Simulation summary

According to HSE, Bi₂O₂(SO₄) in P2₁/c has a calculated direct band gap of 4.53 eV, a crystal density of 6.28 g/cm^3 and a signed distance to the hull of all other phases (positive above) of 45 meV/atom.
At the r²SCAN level, Hg4In5Te in C2/m shows a crystal density of 8.99 g/cm^3, a signed distance to the hull of all other phases (positive above) of 36 meV/atom, an energy of cohesion of 1.69 eV/atom and a density of states at the Fermi energy of 0.38 per eV per atom.